Calculated properties

adsorbed N2 on TMS-capped α-cristobalite SiO2(101), 2.4 O-TMS/nm² and 2.4 OH/nm², molecular adsorption, coverage 0.61 nm⁻² by r2SCAN+rVV10 (remark: one of several forms of this termination) → min. d(H···N), H-bond with surface O-H as the donor 2.21 Å, largest N-N bond length change, adsorbed minus free molecule 0.000 Å